Calculated properties

[r2SCAN on a learned potential's geometries] single O atom inserted into amorphous Ru₈₀P₂₀, mean across supercells (remark: a learned potential made the glass): mean jump distance along the easiest infinite diffusion path = 1.1 Å